Simulation summary

wurtzite gallium nitride, Cd$_{Ga}$-Al$_{Ga}$, charge 0, spin 1/2, about Cs symmetry, nucleus: Ga with 4 N at 1.93 to 1.95 Å, 1.94 Å from the atom with the most spin, mean of 2 alike by DD-PBE0 on HSE06 geometries → ⁶⁹Ga quadrupole coupling constant 10.7 MHz, spin-up minus spin-down electron count in the atom's Voronoi cell -0.005 electrons